Calculated properties

a-SiO2 surface at a coverage of 4.1 OH/nm², band of the O-H stretch of weakly hydrogen-bonded OH bonded to Si (one mode per cell), 1.5 nm² surface cell by r²SCAN+rVV10 (remark: one small patch, and a learned potential made the glass) → mean length of the stretching bonds 0.966 Å, Cartesian force constant between the bond's two atoms (along the bond) 48.0 eV/Å², hydrogen-bond length from H to O 2.37 Å
clean Si(001)-2×1, band of the antisymmetric Si-H stretch of SiH3 bonded to Ge (2 modes per cell) at the reacting site after the step SiH4(g) → SiH3* + H* (at neighbouring atoms of two dimers in one row (bare Ge and bare Ge)), 2.4 nm² cell by DFT (PBEsol) (remark: the product may have lower forms) → mean length of the stretching bonds 1.497 Å
β-Si3N4(0001) with 6.0 NH2/nm² and 6.0 NH/nm², band of the Si-N stretch of NH2 bonded to Si (mixed with the motion of the slab's own bonds; one mode per cell) at the reacting site after the step N-H* + Hf(NMe2)4 → N-Hf(NMe2)3* + HNMe2, 1.5 nm² surface cell by DFT (PBEsol) (remark: the product may have lower forms) → mean length of the stretching bonds 1.715 Å
H-terminated Ge(100)-(2×1) (one H per dimer atom), band of the symmetric C-H stretch of CH3 bonded to Si (3 modes per cell) at the reacting site after the step Ge-H* + SiMe3(NMe2) → Ge-SiMe3* + HNMe2, 1.3 nm² surface cell by r²SCAN+rVV10 (remark: the product may have lower forms) → mean length of the stretching bonds 1.095 Å, Cartesian force constant between the bond's two atoms (along the bond) 29.9 eV/Å²